formula; system; functional; result
initial intermediate in aqueous-phase Mo–O bond breaking by HF₂⁻ in the MoO₂(OH)–OMoO₂OH cluster model of MoO₃; "2 further explicit waters, etchant at 1 mol/L, a path on which the metal first binds the new group; at this point: with the bond whole and a new group other than water on the metal"; B3LYP-D4/C-PCM; "Mo-O distance (bond to the leaving group) 1.911 Å; Mo-F distance (new bond) 1.931 Å; angle between the new bond and the bond to the leaving group 151 degrees"
an intermediate of the gas-phase reaction MoOF4 + Si(OSiH3)3 → MoF4 + Si(O)(OSiH3)3; "doublet, with both the old and the new bonds; second reactant: a molecular model of an E′ centre, which is a threefold Si with an unpaired electron; surface modeled: silica"; ωB97X-D3(BJ); "Mo-O distance (bond that the reaction breaks) 1.78 Å; Mo-O Mayer bond order (bond that the reaction breaks) 1.13; Si-O distance (bond that the reaction forms) 1.70 Å; Si-O Mayer bond order (bond that the reaction forms) 0.90"